Simulation summary

Task: estimate the binary-encounter-Bethe (BEB) theory on Hartree-Fock orbitals with an ωB97M-V threshold result for gaseous FeCpH (name: (cyclopentadienyl)hydridoiron) (remark: not checked against measurements; Hartree-Fock's electronic state may differ from DFT's).
Answer: total ionisation cross section σ_ion for 10 eV electrons 0.422 Å², total ionisation cross section σ_ion for 12 eV electrons 1.33 Å², total ionisation cross section σ_ion for 15 eV electrons 2.73 Å², total ionisation cross section σ_ion for 20 eV electrons 5.54 Å², total ionisation cross section σ_ion for 30 eV electrons 9.76 Å² and total ionisation cross section σ_ion for 50 eV electrons 13.3 Å²

Q: What does binary-encounter-Bethe (BEB) theory on Hartree-Fock orbitals with an ωB97M-V threshold give for gaseous Ir(NH2) (name: amidoiridium) (remark: not checked against measurements; its ionization threshold is unsure; Hartree-Fock's electronic state may differ from DFT's)?
A: The total ionisation cross section σ_ion for 10 eV electrons is 0.325 Å², the total ionisation cross section σ_ion for 12 eV electrons is 1.11 Å², the total ionisation cross section σ_ion for 15 eV electrons is 2.45 Å², the total ionisation cross section σ_ion for 20 eV electrons is 4.46 Å², the total ionisation cross section σ_ion for 30 eV electrons is 7.01 Å² and the total ionisation cross section σ_ion for 50 eV electrons is 8.89 Å².

Task: estimate the binary-encounter-Bethe (BEB) theory on Hartree-Fock orbitals with an ωB97M-V threshold result for gaseous Si(O)Me (name: methyloxosilicon) (remark: not checked against measurements).
Answer: total ionisation cross section σ_ion for 10 eV electrons 0.101 Å², total ionisation cross section σ_ion for 12 eV electrons 0.295 Å², total ionisation cross section σ_ion for 15 eV electrons 0.948 Å², total ionisation cross section σ_ion for 20 eV electrons 2.50 Å², total ionisation cross section σ_ion for 30 eV electrons 4.84 Å² and total ionisation cross section σ_ion for 50 eV electrons 6.80 Å²

Q: What does binary-encounter-Bethe (BEB) theory on Hartree-Fock orbitals with an ωB97M-V threshold give for gaseous MoCl (name: molybdenum monochloride) (remark: not checked against measurements; Hartree-Fock's electronic state may differ from DFT's)?
A: The total ionisation cross section σ_ion for 10 eV electrons is 0.293 Å², the total ionisation cross section σ_ion for 12 eV electrons is 0.973 Å², the total ionisation cross section σ_ion for 15 eV electrons is 2.63 Å², the total ionisation cross section σ_ion for 20 eV electrons is 4.88 Å², the total ionisation cross section σ_ion for 30 eV electrons is 7.37 Å² and the total ionisation cross section σ_ion for 50 eV electrons is 9.00 Å².

Q: What does binary-encounter-Bethe (BEB) theory on Hartree-Fock orbitals with an ωB97M-V threshold give for gaseous SnH(OMe) (name: hydrido(methoxo)tin) (remark: not checked against measurements)?
A: The total ionisation cross section σ_ion for 10 eV electrons is 0.249 Å², the total ionisation cross section σ_ion for 12 eV electrons is 0.836 Å², the total ionisation cross section σ_ion for 15 eV electrons is 1.98 Å², the total ionisation cross section σ_ion for 20 eV electrons is 3.97 Å², the total ionisation cross section σ_ion for 30 eV electrons is 6.66 Å² and the total ionisation cross section σ_ion for 50 eV electrons is 8.58 Å².

Q: What does binary-encounter-Bethe (BEB) theory on Hartree-Fock orbitals with an ωB97M-V threshold give for gaseous SbH2Br (name: bromodihydridoantimony) (remark: not checked against measurements)?
A: The total ionisation cross section σ_ion for 10 eV electrons is 0.0633 Å², the total ionisation cross section σ_ion for 12 eV electrons is 0.668 Å², the total ionisation cross section σ_ion for 15 eV electrons is 2.37 Å², the total ionisation cross section σ_ion for 20 eV electrons is 4.90 Å², the total ionisation cross section σ_ion for 30 eV electrons is 7.80 Å² and the total ionisation cross section σ_ion for 50 eV electrons is 9.47 Å².

Task: estimate the binary-encounter-Bethe (BEB) theory on Hartree-Fock orbitals with an ωB97M-V threshold result for gaseous ReOCl2 (name: dichlorooxorhenium) (remark: not checked against measurements; Hartree-Fock's electronic state may differ from DFT's).
Answer: total ionisation cross section σ_ion for 10 eV electrons 0.0506 Å², total ionisation cross section σ_ion for 12 eV electrons 0.259 Å², total ionisation cross section σ_ion for 15 eV electrons 1.07 Å², total ionisation cross section σ_ion for 20 eV electrons 3.60 Å², total ionisation cross section σ_ion for 30 eV electrons 7.28 Å² and total ionisation cross section σ_ion for 50 eV electrons 10.4 Å²

Task: estimate the binary-encounter-Bethe (BEB) theory on Hartree-Fock orbitals with an ωB97M-V threshold result for gaseous B(NMe2) (name: (dimethylamido)boron) (remark: not checked against measurements).
Answer: total ionisation cross section σ_ion for 10 eV electrons 0.326 Å², total ionisation cross section σ_ion for 12 eV electrons 0.854 Å², total ionisation cross section σ_ion for 15 eV electrons 1.68 Å², total ionisation cross section σ_ion for 20 eV electrons 3.51 Å², total ionisation cross section σ_ion for 30 eV electrons 6.43 Å² and total ionisation cross section σ_ion for 50 eV electrons 8.87 Å²

Q: What does binary-encounter-Bethe (BEB) theory on Hartree-Fock orbitals with an ωB97M-V threshold give for gaseous IrH2Cl2 (name: dichlorodihydridoiridium) (remark: not checked against measurements; Hartree-Fock's electronic state may differ from DFT's)?
A: The total ionisation cross section σ_ion for 10 eV electrons is 0.0220 Å², the total ionisation cross section σ_ion for 12 eV electrons is 0.212 Å², the total ionisation cross section σ_ion for 15 eV electrons is 1.35 Å², the total ionisation cross section σ_ion for 20 eV electrons is 4.21 Å², the total ionisation cross section σ_ion for 30 eV electrons is 8.13 Å² and the total ionisation cross section σ_ion for 50 eV electrons is 11.3 Å².

Q: What does binary-encounter-Bethe (BEB) theory on Hartree-Fock orbitals with an ωB97M-V threshold give for gaseous IrH(PF3)2 (name: hydridobis(trifluorophosphine)iridium) (remark: not checked against measurements; Hartree-Fock's electronic state may differ from DFT's)?
A: The total ionisation cross section σ_ion for 10 eV electrons is 0.306 Å², the total ionisation cross section σ_ion for 12 eV electrons is 0.934 Å², the total ionisation cross section σ_ion for 15 eV electrons is 2.15 Å², the total ionisation cross section σ_ion for 20 eV electrons is 4.32 Å², the total ionisation cross section σ_ion for 30 eV electrons is 9.07 Å² and the total ionisation cross section σ_ion for 50 eV electrons is 14.0 Å².

Q: What does binary-encounter-Bethe (BEB) theory on Hartree-Fock orbitals with an ωB97M-V threshold give for gaseous PEt3 (name: triethylphosphine) (remark: not checked against measurements)?
A: The total ionisation cross section σ_ion for 10 eV electrons is 0.490 Å², the total ionisation cross section σ_ion for 12 eV electrons is 1.11 Å², the total ionisation cross section σ_ion for 15 eV electrons is 2.85 Å², the total ionisation cross section σ_ion for 20 eV electrons is 7.29 Å², the total ionisation cross section σ_ion for 30 eV electrons is 13.9 Å² and the total ionisation cross section σ_ion for 50 eV electrons is 19.2 Å².

Task: estimate the binary-encounter-Bethe (BEB) theory on Hartree-Fock orbitals with an ωB97M-V threshold result for gaseous RuH2(CO)4 (name: tetracarbonyldihydridoruthenium) (remark: not checked against measurements; Hartree-Fock's electronic state may differ from DFT's).
Answer: total ionisation cross section σ_ion for 10 eV electrons 0.0382 Å², total ionisation cross section σ_ion for 12 eV electrons 0.336 Å², total ionisation cross section σ_ion for 15 eV electrons 1.51 Å², total ionisation cross section σ_ion for 20 eV electrons 3.69 Å², total ionisation cross section σ_ion for 30 eV electrons 8.60 Å² and total ionisation cross section σ_ion for 50 eV electrons 13.3 Å²